First-principles data

Within r2SCAN+rVV10, Zr on W's site beside O on Se's site in free-standing monolayer 2H-WSe2 (remark: such values missed their lab check) is found to have a transition level above valence band (0/-1) of 0.55 eV, a transition level below conduction band (0/-1) of 1.15 eV, a transition level relative to the vacuum level (0/-1) of -4.79 eV, a transition level above valence band (-1/-2) of 1.54 eV, a transition level below conduction band (-1/-2) of 0.16 eV and a transition level relative to the vacuum level (-1/-2) of -3.80 eV.
Y on C's site in C [Fd-3m] (in its lowest form at each charge) was studied in DD-r2SCAN, where its transition level above valence band (0/-1) equals 2.51 eV, its pressure coefficient of the transition level's height above the valence band (0/-1) equals 2 meV/GPa and its pressure coefficient of the transition level's depth below the conduction band (0/-1) equals 3 meV/GPa.
Cu_{i} in rutile tin dioxide was studied in HSE06 + a hydrogenic model with r2SCAN's band mass (remark: a lower state may be missing; less sure for a partly filled d or f shell; the host's gap may be too narrow; this method missed its lab check), where its transition level above valence band (+1/0) equals 2.84 eV and its transition level below conduction band (+1/0) equals 0.03 eV.
Within HISS, Na_{Ga} in GaN (gallium nitride) (total magnetization (μB): 3 for q = +1, 2 for q = 0) (remark: the spin is unsure; this method missed its lab check) is found to have a transition level above valence band (+1/0) of 0.82 eV and a transition level below conduction band (+1/0) of 3.24 eV.